Simulation summary

* NF3 adsorbed on α-cristobalite SiO2(101) with 4.9 Si-CH3 per nm², coverage 0.61 per nm², reacted: split into CH3NF2 (with CH3 from the surface, unbound) and F (on Si), 1 F-N bond opened: rev-vdW-DF2//r2SCAN+rVV10 (remark: not checked against measurements; other products may be lower) reactive adsorption energy from the gas (negative if exothermic) -3.28 eV
* CoCp(CO)2 adsorbed on Si(100)-(2×1), with one F on each dimer atom, coverage 0.85 per nm², reacted: 1 of its O on 1 Si, 1 of its C on 1 Si, inserted into a surface bond, and in the surface 1 Si-Si bond opened: RPBE-D3//r2SCAN+rVV10 (remark: not checked against measurements; other products may be lower) reactive adsorption energy from the gas (negative if exothermic) -0.19 eV